Computed values

| Compound | Space group | Method | Result |
|---|---|---|---|
| ReScRa2O6 | Fm-3m, #225 | r2SCAN meta-GGA | colour parameter L* 41; CIELAB a* (+ red, − green) -3; yellowness (b*) -13; chroma C* 13 |
| PdTi3C2 | P63/mmc, #194 | r2SCAN meta-GGA | mean Bader basin volume V_Bader of Ti 8.7 Å^3; mean Bader basin volume V_Bader of Pd 21.4 Å^3; mean Bader basin volume V_Bader of C 12.7 Å^3 |